Relaxed structures from a DFT study of interstitial Cu at the Ga core of the Lomer edge dislocation in GaP (F-43m)

They can include metastable forms and reference structures, such as a clean host or a free molecule. Learned potentials proposed many of the starting structures, and made any amorphous part.

The defect in the dipole's cell (CuGa280P280, charge +3), relaxed in r2SCAN:
561
Lattice="19.1433 -19.3605 -1.9294 19.1434 19.3605 1.9258 0 0 15.4207" pbc="T T T"
Ga 8.987 -1.124 -0.058
Ga 19.157 -17.3 -0.001
P 17.357 -15.865 -0.001
P 21.174 -15.913 0.001
Ga 19.653 -11.77 0
Ga 23.492 -11.803 0.004
Ga 15.906 -11.672 -0.003
Ga 12.143 -11.509 -0.003
P 25.491 -10.459 0.006
P 21.592 -10.391 0.001
P 10.204 -10.253 -0.005
P 14.074 -10.261 -0.006
P 17.816 -10.335 -0.002
Ga 8.289 -6.415 -0.011
Ga 12.116 -6.419 -0.013
Ga 15.879 -6.312 -0.011
Ga 19.611 -6.234 -0.001
Ga 23.462 -6.213 0.004
Ga 27.385 -6.13 0.004
Ga 31.318 -6.13 0.003
P 10.204 -5.15 -0.022
P 6.466 -5.007 -0.032
P 13.948 -5.021 -0.028
P 17.67 -4.854 -0.003
P 21.479 -4.833 0
P 25.362 -4.775 0.002
P 33.339 -4.775 0.001
P 29.351 -4.661 0.002
Ga 11.401 -1.112 -0.044
Ga 5.284 -0.783 -0.005
Ga 15.12 -0.777 -0.014
Ga 1.441 -0.716 0.001
Ga 18.971 -0.718 -0.004
Ga 22.846 -0.673 -0.001
Ga 35.854 -0.672 -0.001
Ga 26.79 -0.578 -0.001
Ga 31.911 -0.577 -0.001
P 8.461 -2.462 1.839
P 11.948 -2.463 1.841
P 18.77 -18.643 1.928
Ga 17.577 -14.507 1.927
Ga 21.389 -14.547 1.929
P 23.402 -13.201 1.93
P 19.536 -13.137 1.927
P 15.831 -12.992 1.925
Ga 10.203 -8.969 1.921
Ga 14.069 -8.973 1.919
Ga 17.825 -8.997 1.922
Ga 21.605 -9.003 1.926
Ga 25.49 -9.029 1.934
P 8.27 -7.701 1.916
P 12.139 -7.705 1.913
P 15.942 -7.622 1.918
P 19.695 -7.599 1.923
P 23.536 -7.619 1.929
P 27.419 -7.569 1.932
Ga 10.203 -3.938 1.939
Ga 6.528 -3.74 1.911
Ga 13.88 -3.743 1.907
Ga 17.496 -3.499 1.918
Ga 21.305 -3.461 1.926
Ga 25.235 -3.377 1.928
Ga 33.468 -3.377 1.928
Ga 29.352 -3.228 1.929
P 4.897 -2.131 1.92
P 15.511 -2.134 1.904
P 19.298 -2.067 1.923
P 23.154 -2.035 1.926
P 35.545 -2.034 1.926
P 27.157 -1.929 1.927
P 31.544 -1.929 1.927
Ga 7.866 1.873 1.893
Ga 12.53 1.881 1.885
Ga 3.873 2.025 1.923
Ga 16.535 2.029 1.917
Ga 20.398 2.062 1.924
Ga 24.179 2.119 1.926
Ga 34.519 2.118 1.925
Ga 27.699 2.576 1.925
Ga 30.998 2.575 1.925
P 10.202 3.007 1.936
P 5.987 3.342 1.933
P 14.419 3.341 1.928
P 18.378 3.448 1.925
P 22.197 3.497 1.925
P 25.757 3.775 1.925
P 32.939 3.773 1.924
P 29.348 4.123 1.924
Ga 8.268 7.424 1.939
Ga 12.142 7.427 1.934
Ga 16.065 7.563 1.929
Ga 19.903 7.595 1.926
Ga 23.648 7.693 1.924
Ga 27.409 7.853 1.923
P 10.205 8.882 1.935
P 14.063 8.902 1.931
P 17.965 8.974 1.928
P 21.74 9.032 1.924
P 25.48 9.103 1.922
Ga 16.095 13.146 1.93
Ga 19.949 13.135 1.927
Ga 23.68 13.06 1.915
P 18.077 14.529 1.928
P 21.888 14.517 1.925
P 10.204 -10.252 3.85
P 14.073 -10.258 3.849
P 17.814 -10.333 3.85
Ga 12.135 -6.442 3.849
Ga 15.886 -6.319 3.848
Ga 19.614 -6.237 3.848
P 13.954 -5.028 3.845
P 17.674 -4.856 3.841
Ga 8.417 -1.411 3.847
Ga 15.191 -0.812 3.84
P 13.015 0.587 3.844
P 16.928 0.686 3.849
Ga 21.733 10.372 3.85
Ga 25.483 10.392 3.847
P 23.615 11.749 3.846
Ga 19.154 -17.301 3.857
P 17.355 -15.864 3.854
P 21.171 -15.914 3.856
Ga 19.651 -11.769 3.852
Ga 23.487 -11.799 3.855
Ga 15.905 -11.671 3.851
Ga 12.143 -11.508 3.851
P 25.492 -10.463 3.863
P 21.589 -10.389 3.853
Ga 8.273 -6.438 3.852
Ga 23.463 -6.215 3.855
Ga 27.384 -6.13 3.858
Ga 31.318 -6.13 3.858
P 10.206 -5.197 3.851
P 6.46 -5.017 3.855
P 21.48 -4.834 3.852
P 25.362 -4.775 3.855
P 33.34 -4.775 3.856
P 29.351 -4.66 3.856
Ga 11.993 -1.418 3.853
Ga 5.221 -0.811 3.858
Ga 1.432 -0.721 3.857
Ga 18.983 -0.723 3.852
Ga 22.849 -0.674 3.854
Ga 35.853 -0.673 3.854
Ga 26.791 -0.577 3.854
Ga 31.911 -0.577 3.854
P 7.39 0.589 3.859
P 3.484 0.688 3.858
P 20.787 0.717 3.852
P 24.665 0.787 3.853
P 34.035 0.787 3.853
P 28.23 1.297 3.853
P 30.468 1.296 3.853
Ga 10.207 4.476 3.874
Ga 6.149 4.728 3.862
Ga 14.262 4.735 3.852
Ga 18.167 4.818 3.852
Ga 21.979 4.857 3.853
Ga 25.658 5.094 3.852
Ga 33.038 5.093 3.851
Ga 29.348 5.367 3.852
P 8.246 5.971 3.87
P 12.165 5.972 3.864
P 16.154 6.163 3.855
P 20.02 6.228 3.853
P 23.723 6.372 3.851
P 27.417 6.575 3.851
P 31.28 6.574 3.85
Ga 10.207 10.325 3.865
Ga 14.065 10.332 3.862
Ga 17.954 10.364 3.854
P 16.02 11.742 3.859
P 12.137 11.792 3.861
P 19.863 11.771 3.854
Ga 18.252 15.901 3.856
Ga 22.06 15.865 3.852
P 20.257 17.295 3.854
P 18.766 -18.646 5.783
Ga 17.571 -14.506 5.782
Ga 21.376 -14.546 5.784
P 23.385 -13.191 5.781
P 19.528 -13.132 5.78
P 15.827 -12.99 5.78
Ga 10.203 -8.972 5.779
Ga 14.072 -8.977 5.78
Ga 17.828 -9.001 5.778
Ga 21.605 -9.003 5.781
Ga 25.487 -9.025 5.786
Ga 29.349 -9.033 5.79
P 8.269 -7.706 5.785
P 12.141 -7.711 5.78
P 15.947 -7.627 5.776
P 19.695 -7.598 5.777
P 23.534 -7.617 5.783
P 27.418 -7.568 5.786
Ga 10.205 -3.937 5.763
Ga 6.535 -3.732 5.796
Ga 13.885 -3.75 5.787
Ga 17.518 -3.518 5.77
Ga 21.314 -3.464 5.78
Ga 25.239 -3.378 5.782
Ga 33.468 -3.377 5.783
Ga 29.353 -3.228 5.783
P 15.54 -2.165 5.756
P 4.897 -2.131 5.797
P 19.309 -2.074 5.777
P 23.16 -2.037 5.78
P 35.545 -2.035 5.781
P 27.16 -1.93 5.782
P 31.544 -1.93 5.782
Ga 7.85 1.858 5.837
Ga 12.556 1.879 5.805
Ga 3.867 2.022 5.796
Ga 16.552 2.021 5.784
Ga 20.406 2.06 5.781
Ga 24.183 2.118 5.781
Ga 34.518 2.118 5.781
Ga 27.7 2.576 5.78
Ga 30.998 2.575 5.78
P 10.208 2.98 5.807
P 5.981 3.34 5.789
P 14.435 3.339 5.777
P 18.387 3.448 5.779
P 22.201 3.498 5.78
P 25.759 3.776 5.78
P 32.939 3.774 5.779
P 29.349 4.123 5.78
Ga 8.268 7.414 5.803
Ga 12.136 7.41 5.801
Ga 16.068 7.567 5.779
Ga 19.906 7.598 5.778
Ga 23.649 7.694 5.778
Ga 27.409 7.854 5.778
P 10.204 8.874 5.796
P 14.059 8.894 5.792
P 17.967 8.976 5.781
P 21.743 9.035 5.778
P 25.481 9.106 5.777
Ga 16.096 13.147 5.785
Ga 19.949 13.133 5.783
Ga 23.672 13.051 5.781
P 18.078 14.529 5.783
P 21.889 14.518 5.783
P 8.471 -2.45 5.862
P 11.955 -2.466 5.862
P 13.107 0.454 7.636
Ga 19.132 -17.301 7.711
P 17.34 -15.863 7.709
P 21.13 -15.908 7.711
Ga 19.649 -11.769 7.71
Ga 23.483 -11.799 7.713
Ga 15.905 -11.672 7.709
Ga 12.143 -11.508 7.708
P 25.484 -10.456 7.714
P 21.586 -10.387 7.71
P 10.204 -10.253 7.708
P 14.074 -10.26 7.708
P 17.814 -10.333 7.708
Ga 8.288 -6.422 7.712
Ga 12.121 -6.429 7.707
Ga 15.891 -6.324 7.706
Ga 19.617 -6.239 7.706
Ga 23.464 -6.215 7.71
Ga 27.385 -6.129 7.712
Ga 31.318 -6.129 7.712
P 10.207 -5.164 7.714
P 6.462 -5.017 7.727
P 13.961 -5.04 7.712
P 17.678 -4.86 7.702
P 21.482 -4.835 7.708
P 25.363 -4.775 7.71
P 33.34 -4.774 7.711
P 29.351 -4.66 7.711
Ga 5.279 -0.784 7.722
Ga 15.199 -0.839 7.675
Ga 1.437 -0.717 7.713
Ga 18.998 -0.727 7.705
Ga 22.858 -0.676 7.708
Ga 35.852 -0.673 7.709
Ga 26.794 -0.578 7.709
Ga 31.911 -0.577 7.709
P 7.372 0.531 7.735
P 3.485 0.671 7.714
P 16.948 0.662 7.699
P 20.801 0.713 7.706
P 24.672 0.786 7.708
P 34.032 0.786 7.707
P 28.231 1.297 7.707
P 30.469 1.296 7.707
Ga 10.181 4.423 7.746
Ga 6.12 4.731 7.717
Ga 14.279 4.746 7.686
Ga 18.178 4.819 7.704
Ga 21.984 4.857 7.707
Ga 25.661 5.095 7.707
Ga 33.036 5.094 7.707
Ga 29.348 5.368 7.706
P 12.155 5.941 7.738
P 8.236 5.955 7.736
P 16.165 6.172 7.705
P 20.026 6.232 7.706
P 23.726 6.374 7.706
P 27.417 6.577 7.706
P 31.279 6.576 7.705
Ga 14.066 10.334 7.715
Ga 17.953 10.362 7.711
Ga 21.73 10.369 7.709
Ga 25.481 10.389 7.709
P 16.021 11.743 7.713
P 23.612 11.744 7.71
P 12.137 11.792 7.715
P 19.862 11.77 7.71
Ga 18.252 15.902 7.711
Ga 22.061 15.864 7.713
P 20.256 17.294 7.712
Ga 8.996 -1.104 7.76
Ga 11.422 -1.126 7.763
P 18.761 -18.646 9.639
Ga 17.568 -14.507 9.637
Ga 21.37 -14.546 9.64
P 23.375 -13.186 9.646
P 19.524 -13.132 9.639
P 15.826 -12.991 9.637
Ga 10.204 -8.969 9.636
Ga 14.069 -8.972 9.635
Ga 17.827 -9 9.636
Ga 21.604 -9.002 9.639
Ga 25.485 -9.023 9.642
Ga 29.348 -9.031 9.642
P 8.272 -7.702 9.638
P 12.139 -7.706 9.636
P 15.946 -7.626 9.637
P 19.695 -7.597 9.637
P 23.533 -7.616 9.639
P 27.417 -7.566 9.641
Ga 10.207 -3.881 9.639
Ga 6.567 -3.689 9.646
Ga 13.867 -3.732 9.634
Ga 17.517 -3.515 9.63
Ga 21.315 -3.464 9.637
Ga 25.239 -3.378 9.638
Ga 33.468 -3.376 9.638
Ga 29.353 -3.227 9.638
P 8.467 -2.409 9.634
P 11.981 -2.443 9.624
P 15.54 -2.165 9.611
P 4.896 -2.124 9.644
P 19.311 -2.073 9.635
P 23.162 -2.037 9.637
P 35.544 -2.034 9.637
P 27.161 -1.93 9.637
P 31.543 -1.929 9.637
Ga 13.07 1.692 9.59
Ga 3.809 2.022 9.645
Ga 16.642 2.01 9.63
Ga 20.435 2.057 9.635
Ga 24.193 2.118 9.636
Ga 34.509 2.118 9.636
Ga 27.703 2.576 9.635
Ga 30.996 2.575 9.635
P 5.865 3.367 9.646
P 14.585 3.399 9.634
P 18.439 3.458 9.635
P 22.219 3.5 9.636
P 25.765 3.777 9.635
P 32.934 3.775 9.634
P 29.35 4.124 9.634
Ga 16.063 7.566 9.639
Ga 19.904 7.596 9.636
Ga 23.648 7.692 9.636
Ga 27.409 7.853 9.634
P 10.202 8.878 9.646
P 14.059 8.898 9.642
P 17.964 8.974 9.638
P 21.74 9.032 9.636
P 25.48 9.103 9.636
Ga 16.097 13.148 9.64
Ga 19.95 13.134 9.639
Ga 23.675 13.054 9.639
P 18.078 14.53 9.639
P 21.889 14.518 9.641
Ga 7.687 1.894 9.663
P 9.922 2.96 9.739
Ga 8.258 7.427 9.651
Ga 12.137 7.417 9.65
Cu 10.929 1.151 10.67
Ga 11.478 -1.209 11.535
Ga 8.975 -1.088 11.511
Ga 19.149 -17.301 11.565
P 17.352 -15.865 11.565
P 21.162 -15.912 11.568
Ga 19.649 -11.769 11.567
Ga 23.481 -11.795 11.573
Ga 15.904 -11.67 11.564
Ga 12.143 -11.509 11.563
P 21.584 -10.385 11.569
P 25.478 -10.447 11.576
P 10.204 -10.254 11.563
P 14.072 -10.259 11.563
P 17.813 -10.333 11.565
Ga 8.289 -6.412 11.562
Ga 12.121 -6.419 11.56
Ga 15.883 -6.314 11.563
Ga 19.613 -6.235 11.565
Ga 23.463 -6.214 11.567
Ga 27.384 -6.129 11.568
Ga 31.318 -6.128 11.567
P 10.209 -5.159 11.56
P 6.463 -5.009 11.561
P 13.958 -5.026 11.561
P 17.674 -4.854 11.563
P 21.481 -4.834 11.566
P 25.362 -4.775 11.566
P 33.34 -4.774 11.566
P 29.351 -4.66 11.567
Ga 15.225 -0.872 11.557
Ga 5.262 -0.788 11.576
Ga 1.432 -0.716 11.569
Ga 18.993 -0.727 11.564
Ga 22.855 -0.676 11.565
Ga 35.849 -0.672 11.565
Ga 26.793 -0.578 11.565
Ga 31.91 -0.578 11.565
P 7.339 0.536 11.572
P 13.098 0.506 11.615
P 3.474 0.673 11.571
P 16.937 0.669 11.566
P 20.797 0.714 11.565
P 24.67 0.786 11.565
P 34.03 0.786 11.564
P 28.23 1.297 11.563
P 30.468 1.296 11.563
Ga 10.118 4.487 11.607
Ga 6.107 4.738 11.579
Ga 14.262 4.745 11.59
Ga 18.173 4.818 11.567
Ga 21.982 4.856 11.564
Ga 25.659 5.094 11.563
Ga 33.035 5.093 11.562
Ga 29.347 5.367 11.562
P 12.139 5.95 11.565
P 8.199 5.999 11.592
P 16.156 6.169 11.568
P 20.022 6.23 11.565
P 23.724 6.372 11.564
P 27.416 6.575 11.562
P 31.278 6.575 11.562
Ga 14.067 10.336 11.569
Ga 17.953 10.363 11.566
Ga 21.731 10.37 11.564
Ga 25.485 10.393 11.563
P 16.021 11.744 11.567
P 23.612 11.744 11.566
P 12.137 11.794 11.569
P 19.863 11.77 11.566
Ga 18.253 15.904 11.566
Ga 22.068 15.875 11.567
P 20.255 17.295 11.566
P 8.471 -2.377 13.443
P 18.771 -18.645 13.494
Ga 17.575 -14.507 13.492
Ga 21.385 -14.546 13.494
P 23.396 -13.197 13.497
P 19.533 -13.135 13.494
P 15.83 -12.992 13.491
Ga 10.204 -8.968 13.488
Ga 14.068 -8.971 13.489
Ga 17.826 -8.999 13.492
Ga 21.603 -9.001 13.496
Ga 25.484 -9.02 13.502
Ga 29.35 -9.031 13.497
P 8.272 -7.701 13.486
P 12.138 -7.705 13.486
P 15.945 -7.626 13.488
P 19.694 -7.596 13.493
P 23.531 -7.614 13.497
P 27.418 -7.566 13.497
Ga 10.196 -3.867 13.471
Ga 6.578 -3.676 13.466
Ga 13.843 -3.702 13.469
Ga 17.506 -3.508 13.493
Ga 21.31 -3.462 13.493
Ga 25.237 -3.378 13.494
Ga 33.467 -3.377 13.494
Ga 29.353 -3.228 13.494
P 11.951 -2.405 13.485
P 15.529 -2.152 13.507
P 4.894 -2.126 13.498
P 19.304 -2.071 13.494
P 23.158 -2.036 13.493
P 35.543 -2.035 13.493
P 27.159 -1.93 13.493
P 31.543 -1.93 13.493
Ga 7.812 1.854 13.493
Ga 12.563 1.898 13.512
Ga 3.854 2.02 13.495
Ga 16.55 2.02 13.493
Ga 20.404 2.06 13.491
Ga 24.181 2.118 13.492
Ga 34.516 2.118 13.491
Ga 27.699 2.576 13.49
Ga 30.997 2.575 13.491
P 10.187 2.987 13.505
P 5.959 3.346 13.501
P 14.442 3.348 13.499
P 18.385 3.447 13.491
P 22.2 3.497 13.491
P 25.758 3.775 13.49
P 32.937 3.774 13.49
P 29.348 4.123 13.49
Ga 8.249 7.443 13.512
Ga 12.135 7.419 13.492
Ga 16.064 7.567 13.496
Ga 19.904 7.596 13.493
Ga 23.649 7.694 13.491
Ga 27.409 7.853 13.49
P 10.201 8.882 13.499
P 14.058 8.898 13.494
P 17.965 8.975 13.494
P 21.74 9.032 13.491
P 25.481 9.104 13.49
Ga 16.097 13.148 13.495
Ga 19.952 13.137 13.493
Ga 23.68 13.062 13.49
P 18.078 14.531 13.494
P 21.89 14.521 13.493
P 7.392 0.531 15.421
P 13.005 0.537 15.41
P 3.495 0.674 15.424
P 16.912 0.674 15.418
P 20.782 0.716 15.419
P 24.663 0.787 15.42
P 34.035 0.787 15.419
P 28.229 1.297 15.418
P 30.468 1.295 15.418
Ga 10.201 4.482 15.429
Ga 6.141 4.732 15.426
Ga 14.264 4.74 15.427
Ga 18.167 4.818 15.419
Ga 21.978 4.856 15.418
Ga 25.658 5.094 15.418
Ga 33.038 5.092 15.417
Ga 29.348 5.366 15.417
P 8.239 5.978 15.429
P 12.163 5.976 15.425
P 16.155 6.165 15.422
P 20.019 6.227 15.419
P 23.723 6.371 15.418
P 27.416 6.574 15.417
P 31.28 6.574 15.416
Ga 14.066 10.334 15.423
Ga 17.953 10.364 15.421
Ga 21.731 10.37 15.418
Ga 25.485 10.394 15.416
P 16.021 11.743 15.422
P 23.613 11.744 15.414
P 12.138 11.794 15.425
P 19.863 11.77 15.42
Ga 18.252 15.903 15.422
Ga 22.066 15.873 15.421
P 20.255 17.294 15.422
